Simulation summary

RuPd3 (space group Pm-3m) by PBEsol -> lowest optical-branch frequency at the BZ center (negative for an imaginary mode) 163.3 cm^-1, total EPC strength λ 0.352, 300 K electron mean free path 6.325 nm
MgBeZn2Te4 (space group R3m) by r2SCAN -> lowest optical-branch frequency at the BZ center (negative for an imaginary mode) 34.28 cm^-1